## cubic TiPdNiAl in F$\bar{4}$3m, #216, neutral Ti on the Ni site, 32-atom supercell
DFT-LDA results
density of states within about 0.4 eV of the Fermi energy: 0.844 states/eV per atom
total spin moment per cell: 0.003 Bohr magnetons
largest atomic spin magnetic moment: 0.002 Bohr magnetons

## tetragonal Ni$_{6}$SiSb in P4/mmm, #123, Ge-for-Sb substitution, site fraction 1/4
GGA-PBEsol results
density of states within about 0.4 eV of the Fermi energy: 0.594 states/eV per atom

## triclinic Ru$_{10}$Pd$_{2}$Ga$_{11}$Pb in P1, #1
GGA-PBEsol results
density of states within about 0.4 eV of the Fermi energy: 0.565 states/eV per atom

## rock-salt ScN, La-for-Sc substitution, site fraction 1/16
GGA-PBEsol results
density of states within about 0.4 eV of the Fermi energy: 0.068 states/eV per atom

## YNi3Cu2 in P6/mmm
DFT-LDA results
density of states within about 0.4 eV of the Fermi energy: 0.752 states/eV per atom

## orthorhombic KAu$_{3}$Sn$_{3}$ in Pmmn, #59
HSE results
density of states within about 0.4 eV of the Fermi energy: 0.294 states/eV per atom

## cubic perovskite BaMoO$_{3}$, Si-for-Mo substitution, site fraction 1/8
rev-vdW-DF2 results
density of states within about 0.4 eV of the Fermi energy: 0.376 states/eV per atom

## cubic Bi$_{2}$Pd in Pa$\bar{3}$, #205, neutral Pd on the Bi site, 24-atom supercell
HSE12 results
density of states within about 0.4 eV of the Fermi energy: 0.386 states/eV per atom

## 1T-PtSe$_{2}$ in P$\bar{3}$m1, #164, Ga-for-Pt substitution, site fraction 1/9
rev-vdW-DF2 results
density of states within about 0.4 eV of the Fermi energy: 0.280 states/eV per atom

## Hf3ZrC2 in R-3m
BEEF-vdW results
density of states within about 0.4 eV of the Fermi energy: 0.550 states/eV per atom

## rhombohedral LaYGeSe in R3m, #160, neutral Ge on the Se site, 28-atom supercell
GGA-PBEsol results
density of states within about 0.4 eV of the Fermi energy: 0.485 states/eV per atom

## MnFeGe in P-62m, neutral Ge vacancy (next to 6 Fe and 3 Mn), 27-atom cell
HSE results
density of states within about 0.4 eV of the Fermi energy: 0.299 states/eV per atom
DOS spin polarization near E$_{F}$: -22.75 %
total spin moment per cell: 53.66 Bohr magnetons
largest atomic spin magnetic moment: 3.681 Bohr magnetons